| formula | system | method | remark | result |
|---|---|---|---|---|
| bare Mo(110) | reaction Mo(CO)6 → Mo(CO)5* + CO* at a full inhibitor layer of acetic acid (bound by AcOH → C2H3O* + O* + ½ H2; 3.9 per nm²), 1.54 nm² cell | optB88-vdW//r2SCAN+rVV10 | not checked against measurements; other bonds change too | reaction energy (from the separated reactants to the adsorbed products) -1.04 eV |
| amorphous SiO2 with 4.1×10¹⁴ OH/cm² | reaction O-H* + HfCl4 → O-HfCl3* + HCl at a full inhibitor layer of (dimethylamino)dimethyl(octyl)silane (bound by SiMe2(nOct)(NMe2) + H* → SiC10H23* + C2H7N; 2.8 per nm²), less one molecule per cell,, simulation cell cross-section 1.45 nm² | optB88-vdW//r2SCAN+rVV10 | not checked against measurements; one patch of a glass that a learned potential made; the reference layer relaxed to a lower form; the slab has a lower form | reaction energy (from the separated reactants to the adsorbed products) -0.29 eV |
| amorphous HfO2 with 6.7×10¹⁴ OH/cm² | reaction Hf(NMe2)4 → HfC8H24N4(H)* (in which the surface's O-H bond parts, with what it took from the surface in brackets; Hf(NMe2)4 = tetrakis(dimethylamido)hafnium) at a full inhibitor layer of p-toluidine (bound by toluidine + OH* → C7H8N* + H2O; 4.2 per nm²), simulation cell cross-section 1.19 nm² | HSE06-D3(BJ)//r2SCAN+rVV10 | not checked against measurements; a product has no bond to the surface, and might desorb; one patch of a glass that a learned potential made; other bonds change too | reaction energy (from the separated reactants to the adsorbed products) 0.61 eV |
| model ruthenium native oxide, disordered RuO2 on Ru(0001), OH density 3.8 per nm² | reaction Ru(tmm)(CO)3 → Ru(tmm)(CO)2* + CO (Ru(tmm)(CO)3 = tricarbonyl(trimethylenemethane)ruthenium) at a full inhibitor layer of acetylacetone (enol) (bound by Hacac + OH* → C5H7O2* + H2O; 2.5 per nm²), less one molecule per cell,, simulation cell cross-section 1.57 nm² | rev-vdW-DF2//r2SCAN+rVV10 | not checked against measurements; its electronic state is in doubt; one patch of a glass that a learned potential made; other bonds change too | reaction energy (from the separated reactants to the separated products) 0.46 eV |
| Si(100)-(2×1), with one H on each dimer atom, carrying the product of MoOCl4 → MoOCl3* + Cl* (opening one of the surface's Si-Si bonds) | reaction MoCl3(μ-O)* + H2 → MoHCl2(μ-O)* + HCl, 1.18 nm² cell | HSE06-D3(BJ)//r2SCAN+rVV10 | not checked against measurements; other bonds change too; the precursor's own reaction is doubtful | reaction energy (from the separated reactants to the adsorbed products) 0.53 eV; desorption energy of the gaseous product 0.34 eV |
| TiN(111) with NH adsorbed at full coverage in the would-be N positions of the next layer | reaction N-H* + HfCp(NMe2)3 → N-Hf(C5H5)(NMe2)2* + HNMe2 (HfCp(NMe2)3 = (cyclopentadienyl)tris(dimethylamido)hafnium), simulation cell cross-section 0.93 nm² | optB88-vdW//r2SCAN+rVV10 | not checked against measurements; the gaseous product is hardly bound there | reaction energy (from the separated reactants to the adsorbed products) 0.32 eV |
| amorphous Si3N4, surface groups: 4.3 NH2/nm² + 4.3 NH/nm² | reaction [C6H5O]* + Hf(NMe2)4 → NMe2* + [C6H5O]Hf(NMe2)3 (Hf(NMe2)4 = tetrakis(dimethylamido)hafnium) at a full inhibitor layer of phenol (bound by phenol → C6H5O* + H*; 1.7 per nm²), simulation cell cross-section 1.16 nm² | optB88-vdW//r2SCAN+rVV10 | not checked against measurements; its edge-sharing tetrahedra may be unusually reactive; one patch of a glass that a learned potential made; the slab has a lower form | reaction energy (from the separated reactants to the adsorbed products) -1.16 eV; reaction energy (from the separated reactants to the separated products) -0.04 eV |
| amorphous MoO3 with 4.1 OH/nm² (model of the native oxide on Mo) | reaction O-H* + Hf(NMe2)4 → O-Hf(NMe2)3* + HNMe2 (Hf(NMe2)4 = tetrakis(dimethylamido)hafnium) at a full inhibitor layer of butylphosphonic acid (bound by BuPO3H2 + OH* → PC4H10O3* + H2O; 3.4 per nm²), less one molecule per cell,, simulation cell cross-section 1.46 nm² | optB88-vdW//r2SCAN+rVV10 | not checked against measurements; a structure isn't fully relaxed; its electronic state is in doubt; one patch of a glass that a learned potential made; the reference layer relaxed to a lower form | reaction energy (from the separated reactants to the adsorbed products) -2.23 eV; reaction energy (from the separated reactants to the separated products) -2.02 eV |